Relaxed structures from a DFT study of Y on Ge's site next to Y on Ge's site in GeO2 (P3121)

They can include metastable forms, forms that only their symmetry keeps from distorting, and reference structures, such as a clean host or a free molecule. Many lattices were held, and may come from another functional. Learned potentials proposed many of the starting structures, and made any amorphous part.

A supercell with the defect (40 Ge, 84 O and 2 Y atoms, charge -1, net moment 1 μB), relaxed in HSE06:
126
Lattice="-2.4936 4.3191 -11.3491 12.4682 -4.3191 0 -9.9746 -8.6383 0" pbc="T T T"
Ge 1.258 -6.374 -11.332
Ge -6.046 -1.914 -11.342
Ge -3.615 -6.476 -11.21
O -1.609 -0.378 -11.114
O -9.195 -4.795 -10.854
O 3.203 -0.464 -10.86
O -4.216 -4.845 -10.754
O 0.681 -4.848 -10.786
O -6.638 -0.369 -10.79
O 7.462 0.623 -10.825
O 1.12 -7.603 -10.096
O -6.255 -3.048 -10.051
O -1.341 -3.028 -10.061
O 3.729 -3.029 -9.994
O 8.522 -1.619 -10.029
O 1.29 1.299 -9.947
O -4.552 -7.18 -9.832
Y -2.839 0.718 -9.816
Ge -10.179 -4.436 -9.464
Ge -0.366 -4.32 -9.483
Ge 4.77 -4.308 -9.462
Ge -5.197 -4.299 -9.438
Ge 7.479 -0.396 -9.379
Ge 2.287 -0.031 -9.442
O -3.943 -0.993 -9.058
O -1.367 -5.647 -8.957
O 3.755 -5.647 -9.016
O 1.232 -1.307 -8.927
O -1.145 2.886 -8.869
O -6.309 -5.488 -8.784
O 6.026 -1.165 -8.784
O -9.235 -3.887 -8.114
O 0.637 -3.899 -8.117
O -4.234 -3.711 -8.122
O 3.25 0.403 -8.057
O -1.763 -8.253 -8.004
O 5.663 -3.863 -8.033
O -1.833 0.481 -7.952
Ge -3.692 -2.072 -7.768
Ge -6.07 -6.701 -7.562
Ge -1.177 -6.688 -7.57
Ge 3.886 -6.679 -7.616
Ge 1.274 -2.379 -7.562
Ge 6.201 -2.309 -7.471
Ge -1.077 1.888 -7.406
O -2.066 -2.412 -7.17
O 0.5 -6.883 -7.138
O -6.955 -2.572 -7.072
O 7.896 -2.461 -7.073
O -4.427 -6.907 -7.042
O 2.904 -2.668 -7.01
O 0.566 1.662 -6.887
O 3.006 -5.991 -6.278
O 0.502 -10.213 -6.168
O -1.97 -6.04 -6.161
O 0.439 -1.719 -6.185
O -4.478 -1.582 -6.248
O -6.869 -6.174 -6.087
O 5.352 -1.735 -6.07
Ge 1.361 -6.224 -5.776
Ge 6.382 -6.218 -5.712
Ge -1.241 -1.897 -5.748
Ge 8.823 -1.847 -5.721
Ge -8.509 -6.315 -5.562
Ge -3.619 -6.259 -5.648
Ge 3.705 -2.039 -5.598
O 0.705 -4.704 -5.275
O -1.797 -8.978 -5.154
O 3.356 -9.042 -5.183
O 5.69 -4.716 -5.162
O -4.235 -4.721 -5.148
O 2.994 -0.555 -5.054
O -1.724 -0.371 -5.054
O 1.287 -7.288 -4.395
O -6.236 -2.986 -4.352
O -1.347 -3.04 -4.422
O 8.661 -2.931 -4.36
O -3.814 -7.325 -4.277
O 3.62 -3.117 -4.239
O -8.726 -7.29 -4.121
Ge 2.316 -8.576 -3.875
Ge -0.268 -4.288 -3.885
Ge -2.776 -8.62 -3.756
Ge -5.225 -4.28 -3.789
Ge 9.611 -4.266 -3.81
Ge 4.738 -4.358 -3.748
Ge 2.166 -0.045 -3.614
O 1.258 -9.878 -3.401
O -1.248 -5.604 -3.31
O 8.533 -5.51 -3.29
O 3.76 -5.702 -3.241
O -6.28 -5.55 -3.232
O 6.233 -1.322 -3.228
O 1.099 -1.179 -2.827
O 0.861 -3.942 -2.61
O 3.275 -8.302 -2.448
O -6.638 -8.229 -2.405
O -1.771 -8.188 -2.41
O -4.213 -3.857 -2.439
O 5.756 -3.924 -2.408
O 10.582 -3.737 -2.409
Ge -3.6 -2.302 -1.953
Ge 1.175 -10.757 -1.932
Ge 3.926 -6.785 -1.887
Ge -6.117 -6.655 -1.896
Ge -1.076 -6.669 -1.935
Ge 6.421 -2.405 -1.866
Ge 1.437 -2.571 -1.731
O -1.941 -2.257 -1.589
O 0.569 -6.965 -1.48
O 5.581 -6.996 -1.408
O -4.484 -6.802 -1.358
O 3.144 -2.706 -1.406
O 8.046 -2.682 -1.359
O 2.675 -11.412 -1.205
O 0.323 -10.031 -0.641
O -7.123 -6.094 -0.58
O -1.936 -5.984 -0.574
Y -0.923 -0.688 -0.645
O -4.409 -10.375 -0.5
O 3.096 -6.253 -0.474
O 8.023 -6.054 -0.519
O 0.646 -2.079 -0.288
Ge 1.388 -6.271 -0.08
Ge 6.383 -6.292 -0.024
Ge 3.931 -2.01 -0.006
